cubic SrS(100) deposited on cubic RbGeI3(100) was studied in r2SCAN+rVV10, where its work of separation equals 0.361 J/m2, its shortest film–substrate distance equals 2.53 Å and its interface dipole potential step ΔV equals -2.02 eV. Within r2SCAN+rVV10, R-3c GaF3(10-14) on Fm-3m CsF(110) is found to have a work of separation of 0.622 J/m2, a shortest film–substrate distance of 1.78 Å and an interface dipole potential step ΔV of 2.24 eV. the 2D heterostructure MoSe2/HfS2 was studied in HSE06 with r2SCAN's spin-orbit shift, where its calculated band gap Eg of HfS2 equals 2.01 eV and its calculated band gap Eg of MoSe2 equals 1.79 eV. cubic Ar(110) deposited on orthorhombic Zn2SnO4(100) [spinel (110)] was studied in r2SCAN+rVV10, where its work of separation equals 0.242 J/m2, its shortest film–substrate distance equals 2.84 Å and its interface dipole potential step ΔV equals -0.599 eV.